Computed values

With HSE06@PBE, we obtain for tetragonal SrC2 [I4/mmm] a calculated electronic band gap of 2.78 eV.